1. B20 cobalt monosilicide (001) [P213], 6.6 Å film: PBEsol mean NN distance 2.280 angstrom, film thickness measured between the outermost atomic centers 5.060 angstrom, minimum distance between any two atoms 2.261 angstrom